DFT results

1. WNb2TaS8 (space group R3m), Se-for-S substitution (SeS) (site 5 of 8), 1 out of 24: PET-OMAD-S (machine-learned potential) (remark: doubtful: it includes the strain energy of another functional's geometry) substitution energy 0.5 eV
2. GaIn5P2Sb4 (space group Pmm2), Cd-for-In substitution (CdIn) (site 4 of 5), 1 out of 10: SevenNet-l3i5 (machine-learned potential) substitution energy 0.0 eV
3. CdTlNaTe2 (space group C2/m), In-for-Cd substitution (InCd), 1 out of 6: vdW-DF (remark: doubtful: it includes the strain energy of another functional's geometry) substitution energy 0.6 eV
4. WHfSi (space group Pnma), Ga-for-Si substitution (GaSi), 1 out of 8: HSE substitution energy 0.8 eV
5. FeZr5Sb3 (space group P63/mcm), Bi-for-Sb substitution (BiSb), 1 out of 12: PET-OMat-S (machine-learned potential) substitution energy 0.9 eV
6. Al2Ga2PAs3 (space group Amm2), Cd-for-Al substitution (CdAl) (next to 2 As and 2 P), 1 out of 8: SevenNet-l3i5 (machine-learned potential) substitution energy 1.0 eV
7. Zn3Sr4Si (space group Pmm2), Al-for-Zn substitution (AlZn) (site 1 of 3), 1 out of 12: HSE substitution energy 0.0 eV
8. MoW3S3Se5 (space group P3m1), Cl-for-Se substitution (ClSe) (site 1 of 5), 1 out of 15: DFT-LDA (remark: doubtful: it includes the strain energy of another functional's geometry) substitution energy 0.8 eV
9. Cu4AgCa (space group F-43m), Na-for-Ca substitution (NaCa), 1 out of 4: HSE substitution energy 1.0 eV
10. Ga8P3As2Sb3 (space group P3m1), Si substituting for Ga (next to 1 P and 3 Sb), 1 in 24: r²SCAN substitution energy 1.2 eV
11. Ba2NH (space group R3m), O-for-N substitution (ON), 1 out of 7: BLYP (remark: doubtful: it includes the strain energy of another functional's geometry) substitution energy -3.0 eV
12. RhMg4Ca (space group Pmma), Cd-for-Mg substitution (CdMg) (6-fold site), 1 out of 16: r²SCAN substitution energy -0.1 eV